compound	space group	case	method	tensile surface stress averaged over directions [N/m]
Ta2VF12 (010) surface	P-1	half a plane of F termination above Ta, half a plane of F and V	r²SCAN+U+rVV10	0.1